Simulation summary

When an isolated 0.85 nm thick (11$\bar{2}$0) slab of Al-Ir compound Al$_{3}$Ir (space group P6$_{3}$/mmc) (4 atomic layers, 300 K, current along [0001]) is calculated with PBEsol on rescaled r²SCAN geometries (remark: not checked against measurements), the ballistic conductance per width (Fermi level shifted by -0.2 eV) is 3.27 G₀/nm, the ballistic conductance per width (Fermi level shifted by -0.1 eV) is 3.16 G₀/nm, the ballistic conductance per width (Fermi level shifted by +0.1 eV) is 3.22 G₀/nm and the ballistic conductance per width (Fermi level shifted by +0.2 eV) is 3.74 G₀/nm.
When an isolated 1.7 nm thick (010) slab of hafnium silicide HfSi$_{2}$ (space group Cmcm) (11 atomic layers, both faces Si-terminated and cut 2.10 Å above the next Hf layer, 300 K, current along [100]) is calculated with r2SCAN (remark: not checked against measurements), the ballistic conductance per width is 12.1 G₀/nm, the ballistic conductance per cross-sectional area is 0.552 ×10¹⁵ S/m², the ratio to the bulk's ballistic conductance per area is 1.51 and the ratio to the bulk's conductivity (at the same constant relaxation time) is 1.34.
We ran PBEsol + non-self-consistent spin-orbit coupling on rescaled r²SCAN geometries on an isolated 3.95 nm thick (110) slab of osmium silicide OsSi (space group Pm$\bar{3}$m) (19 atomic layers, 300 K, current along [1-10]) (remark: not checked against measurements) and found that its ballistic conductance per width (Fermi level shifted by -0.2 eV) is 19.0 G₀/nm, its ballistic conductance per width (Fermi level shifted by -0.1 eV) is 16.7 G₀/nm, its ballistic conductance per width (Fermi level shifted by +0.1 eV) is 14.4 G₀/nm and its ballistic conductance per width (Fermi level shifted by +0.2 eV) is 15.2 G₀/nm.
We ran PBEsol on an isolated 0.8 nm thick (111) slab of Ni (space group Fm$\bar{3}$m) (4 atomic layers, 300 K, current along [10-1]) (remark: not checked against measurements) and found that its ballistic conductance per width (Fermi level shifted by -0.2 eV) is 16.9 G₀/nm, its ballistic conductance per width (Fermi level shifted by -0.1 eV) is 17.0 G₀/nm, its ballistic conductance per width (Fermi level shifted by +0.1 eV) is 17.0 G₀/nm and its ballistic conductance per width (Fermi level shifted by +0.2 eV) is 16.7 G₀/nm.
We ran PBEsol + non-self-consistent spin-orbit coupling on rescaled r²SCAN geometries on an isolated 2.27 nm thick (110) slab of molybdenum silicide MoSi$_{2}$ (space group I4/mmm) (10 atomic layers, 300 K, current along [1-1-1]) (remark: not checked against measurements) and found that its ballistic conductance per width (Fermi level shifted by -0.2 eV) is 5.99 G₀/nm, its ballistic conductance per width (Fermi level shifted by -0.1 eV) is 5.67 G₀/nm, its ballistic conductance per width (Fermi level shifted by +0.1 eV) is 8.53 G₀/nm and its ballistic conductance per width (Fermi level shifted by +0.2 eV) is 7.94 G₀/nm.
We ran r2SCAN on an isolated 2.88 nm thick (001) slab of Al-Hf compound Al$_{3}$Hf (space group I4/mmm) (D022 structure, 13 atomic layers, both faces Al-terminated, 300 K, current along [010]) (remark: not checked against measurements) and found that its ballistic conductance per width is 15.6 G₀/nm, its ballistic conductance per cross-sectional area is 0.420 ×10¹⁵ S/m², its ratio to the bulk's ballistic conductance per area is 0.806 and its ratio to the bulk's conductivity (at the same constant relaxation time) is 0.654.
When an isolated 0.49 nm thick (100) slab of Pt-Al compound PtAl$_{2}$ (space group Fm$\bar{3}$m) (3 atomic layers, both faces Al-terminated, 300 K, current along [011]) is calculated with r2SCAN (remark: not checked against measurements), the ballistic conductance per width (Fermi level shifted by -0.2 eV) is 4.45 G₀/nm, the ballistic conductance per width (Fermi level shifted by -0.1 eV) is 4.45 G₀/nm, the ballistic conductance per width (Fermi level shifted by +0.1 eV) is 4.32 G₀/nm and the ballistic conductance per width (Fermi level shifted by +0.2 eV) is 4.18 G₀/nm.
We ran RPBE on rescaled r²SCAN geometries on an isolated 1.34 nm thick (100) slab of tantalum carbide TaC (space group Fm$\bar{3}$m) (6 atomic layers, 300 K, current along [011]) (remark: not checked against measurements) and found that its ballistic conductance per width (Fermi level shifted by -0.2 eV) is 15.9 G₀/nm, its ballistic conductance per width (Fermi level shifted by -0.1 eV) is 16.4 G₀/nm, its ballistic conductance per width (Fermi level shifted by +0.1 eV) is 17.2 G₀/nm and its ballistic conductance per width (Fermi level shifted by +0.2 eV) is 18.6 G₀/nm.